| Formula | Space group | Case | Method | Remark | Result |
|---|---|---|---|---|---|
| Ru-Au-Al compound Ru2AuAl3 | #123 | - | PBEsol+DMFT | - | largest long-lived d-shell local moment in the paramagnetic state 0.000 Bohr magnetons; largest instantaneous d-electron local moment 1.357 Bohr magnetons; m*/m_band 1.076 |
| zinc copper tin oxide ZnCuSn2O6 | #146 | - | PBEsol+DMFT | - | largest long-lived d-shell local moment in the paramagnetic state 0.932 Bohr magnetons; largest instantaneous d-electron local moment 0.970 Bohr magnetons |
| lanthanum manganese oxide (LaMnO3) | #167 | - | PBEsol+DMFT | - | largest long-lived d-shell local moment in the paramagnetic state 3.854 Bohr magnetons; largest instantaneous d-electron local moment 3.990 Bohr magnetons |
| iron zinc antimonide Fe3ZnSb8 | #10 | silicon at the antimony position (site 2 of 4), substituted fraction x = 1/16 | PBEsol+DMFT | - | largest long-lived d-shell local moment in the paramagnetic state 0.725 Bohr magnetons; largest instantaneous d-electron local moment 1.780 Bohr magnetons |
| Cr-Rh-Ni compound CrRhNi2 | #123 | iron at the chromium position, substituted fraction x = 1/8 | PBEsol+DMFT | - | largest long-lived d-shell local moment in the paramagnetic state 2.630 Bohr magnetons; largest instantaneous d-electron local moment 2.833 Bohr magnetons |
| palladium(IV) fluoride (PdF4) | #109 | - | PBEsol+DMFT | - | largest long-lived d-shell local moment in the paramagnetic state 0.021 Bohr magnetons; largest instantaneous d-electron local moment 1.032 Bohr magnetons |
| Nb-Pt-Al compound NbPt3Al2 | #123 | - | PBEsol+DMFT | - | largest long-lived d-shell local moment in the paramagnetic state 0.102 Bohr magnetons; largest instantaneous d-electron local moment 1.737 Bohr magnetons; m*/m_band 1.054 |
| MgV2O4 | I41/amd | Ag substituting for Mg, 1 in 4 | PBEsol+DMFT | not the ground state | largest long-lived d-shell local moment in the paramagnetic state 1.906 Bohr magnetons; largest instantaneous d-electron local moment 2.142 Bohr magnetons |
| Hf3Rh2Co | P4/mmm | - | PBEsol+DMFT | - | largest long-lived d-shell local moment in the paramagnetic state 0.358 Bohr magnetons; largest instantaneous d-electron local moment 1.448 Bohr magnetons |
| Rb3MnH5 | I4/mcm | neutral H vacancy (1-fold site), 36-atom cell | PBEsol+DMFT | not the ground state | largest long-lived d-shell local moment in the paramagnetic state 4.763 Bohr magnetons; largest instantaneous d-electron local moment 4.790 Bohr magnetons |
| Nb3Ir | Pm-3n | Si substituting for Ir, 25% Si | PBEsol+DMFT | - | largest long-lived d-shell local moment in the paramagnetic state 0.109 Bohr magnetons; largest instantaneous d-electron local moment 1.726 Bohr magnetons |
| VSn2 | I4/mcm | (101) surface, 4.1 Å film | PBEsol+DMFT | - | largest long-lived d-shell local moment in the paramagnetic state 0.395 Bohr magnetons; largest instantaneous d-electron local moment 1.938 Bohr magnetons; m*/m_band 1.304 |
| zirconium iron arsenide Zr6FeAs2 | #189 | lead at the arsenic position, substituted fraction x = 1/6 | PBEsol+DMFT | - | largest long-lived d-shell local moment in the paramagnetic state 0.340 Bohr magnetons; largest instantaneous d-electron local moment 1.793 Bohr magnetons |
| Ti-Ni compound TiNi8 | #139 | - | PBEsol+DMFT | - | largest long-lived d-shell local moment in the paramagnetic state 0.189 Bohr magnetons; largest instantaneous d-electron local moment 1.610 Bohr magnetons; m*/m_band 1.831 |
| Zr-Pd-Au compound ZrPd2Au | #139 | (100) facet, slab thickness = 4.0 Å | PBEsol+DMFT | - | largest long-lived d-shell local moment in the paramagnetic state 0.014 Bohr magnetons; largest instantaneous d-electron local moment 0.711 Bohr magnetons; m*/m_band 1.007 |
| Ti-Co compound TiCo3 | #166 | (0001) facet, slab thickness = 6.1 Å | PBEsol+DMFT | - | largest long-lived d-shell local moment in the paramagnetic state 0.557 Bohr magnetons; largest instantaneous d-electron local moment 1.630 Bohr magnetons; m*/m_band 1.855 |
| copper nickel oxide CuNiO2 | #194 | manganese at the nickel position, substituted fraction x = 1/8 | PBEsol+DMFT | - | largest long-lived d-shell local moment in the paramagnetic state 2.949 Bohr magnetons; largest instantaneous d-electron local moment 3.116 Bohr magnetons |
| sodium titanium oxide NaTi2O4 | #227 | neutral sodium-site vacancy, 28-atom supercell | PBEsol+DMFT | - | largest long-lived d-shell local moment in the paramagnetic state 0.332 Bohr magnetons; largest instantaneous d-electron local moment 1.321 Bohr magnetons |
| MoAl | Fd-3m | - | PBEsol+DMFT | - | largest long-lived d-shell local moment in the paramagnetic state 0.000 Bohr magnetons; largest instantaneous d-electron local moment 1.725 Bohr magnetons; m*/m_band 1.089 |
| Rh-Co-Ni-Al compound RhCoNi4Al6 | #25 | - | PBEsol+DMFT | - | largest long-lived d-shell local moment in the paramagnetic state 0.333 Bohr magnetons; largest instantaneous d-electron local moment 1.339 Bohr magnetons |
| Ir-Co compound Ir3Co | #44 | - | PBEsol+DMFT | - | largest long-lived d-shell local moment in the paramagnetic state 0.815 Bohr magnetons; largest instantaneous d-electron local moment 1.666 Bohr magnetons |
| neodymium ruthenium phosphide NdRu2P2 | #139 | - | PBEsol+DMFT | not the ground state | largest long-lived d-shell local moment in the paramagnetic state 0.053 Bohr magnetons; largest instantaneous d-electron local moment 1.446 Bohr magnetons; m*/m_band 1.069 |
| β-Mn-type Mo3Al2C | - | silver at the molybdenum position, substituted fraction x = 1/12 | PBEsol+DMFT | - | largest long-lived d-shell local moment in the paramagnetic state 0.158 Bohr magnetons; largest instantaneous d-electron local moment 1.768 Bohr magnetons |
| δ-AuSn | #194 | ruthenium at the gold position, substituted fraction x = 1/16 | PBEsol+DMFT | - | largest long-lived d-shell local moment in the paramagnetic state 0.138 Bohr magnetons; largest instantaneous d-electron local moment 1.415 Bohr magnetons |
| BaFeTeO6 | #149 | neutral tellurium self-interstitial, 27-atom supercell | PBEsol+DMFT | - | largest long-lived d-shell local moment in the paramagnetic state 4.650 Bohr magnetons; largest instantaneous d-electron local moment 4.685 Bohr magnetons |
| titanium iron arsenide Ti4Fe2As3 | #38 | (010) facet, slab thickness = 11.1 Å | PBEsol+DMFT | - | largest long-lived d-shell local moment in the paramagnetic state 2.283 Bohr magnetons; largest instantaneous d-electron local moment 2.571 Bohr magnetons |
| copper mercury fluoride CuHgF5 | #12 | - | PBEsol+DMFT | - | largest long-lived d-shell local moment in the paramagnetic state 1.828 Bohr magnetons; largest instantaneous d-electron local moment 1.869 Bohr magnetons |
| VTeSe4 | #12 | - | PBEsol+DMFT | - | largest long-lived d-shell local moment in the paramagnetic state 1.507 Bohr magnetons; largest instantaneous d-electron local moment 2.216 Bohr magnetons |
| manganese iron silicide MnFeSi2 | #225 | nickel at the manganese position, substituted fraction x = 1/8 | PBEsol+DMFT | - | largest long-lived d-shell local moment in the paramagnetic state 0.170 Bohr magnetons; largest instantaneous d-electron local moment 1.726 Bohr magnetons |
| Mn-Pt-Ni compound MnPt4Ni4 | #139 | - | PBEsol+DMFT | - | largest long-lived d-shell local moment in the paramagnetic state 3.655 Bohr magnetons; largest instantaneous d-electron local moment 3.808 Bohr magnetons |
| Sc-Ru-Ni compound Sc3Ru2Ni | #123 | zinc at the nickel position, substituted fraction x = 1/4 | PBEsol+DMFT | - | largest long-lived d-shell local moment in the paramagnetic state 0.062 Bohr magnetons; largest instantaneous d-electron local moment 1.425 Bohr magnetons |
| Sc2IrCo | P4/mmm | neutral H interstitial, 32-atom cell | PBEsol+DMFT | - | largest long-lived d-shell local moment in the paramagnetic state 0.398 Bohr magnetons; largest instantaneous d-electron local moment 1.464 Bohr magnetons |